Calculated properties

Task: estimate the r²SCAN on HSE06 geometries result for a substitutional C impurity at the N site neighboring a substitutional C impurity at the N site (C_N–C_N) in wurtzite aluminum nitride (P6_3mc, hexagonal) (charge +3, spin 1/2, about Cs symmetry, nucleus: Al with 3 N at 1.85 Å and 1 C at 2.24 Å, 3.15 Å from the atom with the most spin, mean of 2 alike) (remark: the isotropic part lacks core polarization).
Answer: isotropic ²⁷Al hyperfine coupling a 8.22 MHz and axial ²⁷Al hyperfine coupling b (A∥ = a + 2b) 2.69 MHz

Q: What does DFT-HSE06 give for a substitutional Ge impurity at the Al site neighboring a substitutional La impurity at the Al site (Ge_Al–La_Al) in alpha-aluminum oxide (R-3c, rhombohedral) (charge +2, spin 1/2, about C1 symmetry, nucleus: Al with 6 O at 1.78 to 2.24 Å, 2.24 Å from the atom with the most spin) (remark: the isotropic part lacks core polarization)?
A: The isotropic ²⁷Al hyperfine coupling a is -20.1 MHz and the axial ²⁷Al hyperfine coupling b (A∥ = a + 2b) is -0.35 MHz.